| Compound | Space group | Case | Method | P acceptor ionization energy [eV] | Energy separation between the deepest defect level and the nearest band edge [eV] |
|---|---|---|---|---|---|
| ZnBeSe<sub>2</sub> | I-42d | P<sub>Se</sub> defect | r²SCAN, against HSE06's band edges | 0.77 | 0.77 |